First-principles data

Compound	Symmetry	Functional	Result
(NH<sub>4</sub>)<sub>2</sub>Zn<sub>2</sub>P<sub>6</sub>O<sub>18</sub>·8H<sub>2</sub>O	P-1, No. 2	r2SCAN+rVV10	energy of the self-trapped hole level above the valence band maximum 3.66 eV; self-trapping energy for holes 1.34 eV
Cs<sub>2</sub>LiTbCl<sub>6</sub>	Fm-3m, No. 225	r2SCAN+rVV10	energy of the self-trapped hole level above the valence band maximum 2.88 eV; self-trapping energy for holes 0.79 eV
SrMo<sub>2</sub>O<sub>5</sub>(SeO<sub>3</sub>)<sub>2</sub>	P-1, No. 2	r2SCAN+rVV10	energy of the self-trapped hole level above the valence band maximum 1.31 eV; self-trapping energy for holes 0.49 eV
barytocalcite Ba<sub>0.5</sub>Ca<sub>0.5</sub>CO<sub>3</sub>	-	DFT-r2SCAN	energy of the self-trapped hole level above the valence band maximum 2.10 eV; self-trapping energy for holes 0.84 eV
CsAu(IO3)4	C2	DFT-r2SCAN	energy of the self-trapped hole level above the valence band maximum 2.13 eV; self-trapping energy for holes 0.77 eV
Na<sub>2</sub>SO<sub>4</sub>-III	-	DFT-r2SCAN	energy of the self-trapped hole level above the valence band maximum 2.81 eV; self-trapping energy for holes 1.13 eV
kieserite-type MgSeO<sub>4</sub>·H<sub>2</sub>O	-	DFT-r2SCAN	energy of the self-trapped hole level above the valence band maximum 2.23 eV; self-trapping energy for holes 0.74 eV
KSnCl<sub>3</sub>	Pnma, No. 62	r2SCAN+rVV10	energy of the self-trapped hole level above the valence band maximum 2.54 eV; self-trapping energy for holes 1.12 eV
alpha-BaSn(PO<sub>4</sub>)<sub>2</sub>	-	DFT-r2SCAN	energy of the self-trapped hole level above the valence band maximum 2.41 eV; self-trapping energy for holes 0.95 eV
Cs4Li3F7	C2	DFT-r2SCAN	energy of the self-trapped hole level above the valence band maximum 4.27 eV; self-trapping energy for holes 1.73 eV
Sm<sub>3</sub>ReO<sub>8</sub>	P2<sub>1</sub>/c, No. 14	DFT-r2SCAN	energy of the self-trapped hole level above the valence band maximum 1.60 eV; self-trapping energy for holes 0.69 eV
normal spinel Li<sub>2</sub>ZnCl<sub>4</sub>	-	DFT-r2SCAN	energy of the self-trapped hole level above the valence band maximum 2.65 eV; self-trapping energy for holes 0.88 eV
YBi<sub>3</sub>(AsO<sub>4</sub>)<sub>4</sub>	P1, No. 1	DFT-r2SCAN	energy of the self-trapped hole level above the valence band maximum 2.25 eV; self-trapping energy for holes 0.69 eV
Sr<sub>2</sub>SCl<sub>2</sub>	P-3m1, No. 164	r2SCAN+rVV10	energy of the self-trapped hole level above the valence band maximum 1.79 eV; self-trapping energy for holes 0.76 eV; self-trapped hole (STH) migration energy 0.32 eV
InAsO4·H2O	P-1	DFT-r2SCAN	energy of the self-trapped hole level above the valence band maximum 2.09 eV; self-trapping energy for holes 0.88 eV